First-principles data

* AlN (aluminium nitride), beryllium substituting for aluminum complexed with a hydrogen interstitial (Be_Al–H_i), charge -1, spin 1/2, about Cs symmetry, nucleus: N with 1 Be at 1.86 Å, 3 Al at 1.87 to 1.91 Å and 1 H at 2.01 Å, 2.01 Å from the atom with the most spin, mean of 2 alike: r2SCAN on HSE06 geometries (remark: this charge is never the stable one; in a test radical the isotropic part was over 25% off the all-electron value) isotropic ¹⁴N hyperfine coupling a 21.5 MHz, axial ¹⁴N hyperfine coupling b (A∥ = a + 2b) 4.87 MHz
* h-BN (P63/mmc), Al on B's site next to N on B's site, at the measured lattice, charge -1, spin 1/2, about C1 symmetry, nucleus: N with 2 B at 1.41 to 1.42 Å and 1 Al at 1.80 Å, 3.6 Å from the atom with the most spin: r2SCAN on HSE06 geometries (remark: this charge is never the stable one; a lower, rearranged state exists; in a test radical the isotropic part was over 25% off the all-electron value) isotropic ¹⁴N hyperfine coupling a 3.86 MHz, axial ¹⁴N hyperfine coupling b (A∥ = a + 2b) 0.53 MHz
* GaN (gallium mononitride), molybdenum interstitial (Mo_i), charge +1, spin 1/2, about C3v symmetry, nucleus: N with 4 Ga at 1.92 to 2.20 Å and 1 Mo at 2.25 Å, 2.25 Å from the atom with the most spin, mean of 3 alike: HSE06 isotropic ¹⁴N hyperfine coupling a 1.30 MHz, axial ¹⁴N hyperfine coupling b (A∥ = a + 2b) 2.20 MHz, quadrupole coupling eQVzz/h of ¹⁴N 0.68 MHz, field-gradient asymmetry η 0.16, net spin on the atom (in its Voronoi cell) 0.046 electrons, net s spin on the atom (in its PAW sphere) 0.001 electrons
* HfO2 (hafnium(IV) oxide) (Pca21), carbon substituting for oxygen complexed with nitrogen substituting for oxygen (C_O–N_O), charge 0, spin 1/2, on the O site with 4 Hf at a mean 2.18 Å and the O site with 4 Hf at a mean 2.18 Å, about C1 symmetry, nucleus: N with 1 C at 1.45 Å and 4 Hf at 2.13 to 2.53 Å, part of the defect, 1.45 Å from the atom with the most spin: PBEsol on HSE06 geometries (remark: the electron may be partly the host's own) isotropic ¹⁴N hyperfine coupling a 1.23 MHz, axial ¹⁴N hyperfine coupling b (A∥ = a + 2b) 7.36 MHz, net spin on the atom (in its Voronoi cell) 0.159 electrons
* beta-trisilicon tetranitride (P63/m), osmium substituting for silicon (Os_Si), charge -1, spin 1/2, about Cs symmetry, nucleus: N with 3 Si at 1.72 to 1.75 Å, 4.55 Å from the atom with the most spin, mean of 2 alike: PBEsol on HSE06 geometries isotropic ¹⁴N hyperfine coupling a 4.88 MHz, axial ¹⁴N hyperfine coupling b (A∥ = a + 2b) 0.52 MHz, quadrupole coupling eQVzz/h of ¹⁴N -2.14 MHz, net spin on the atom (in its Voronoi cell) 0.011 electrons
* sinoite (disilicon dinitride oxide), carbon substituting for nitrogen complexed with a nitrogen-on-oxygen antisite (C_N–N_O), charge -1, spin 1/2, about C1 symmetry, nucleus: N with 3 Si at 1.72 to 1.73 Å, 2.87 Å from the atom with the most spin: r2SCAN on HSE06 geometries (remark: in a test radical the isotropic part was over 25% off the all-electron value) isotropic ¹⁴N hyperfine coupling a 6.17 MHz, axial ¹⁴N hyperfine coupling b (A∥ = a + 2b) 1.23 MHz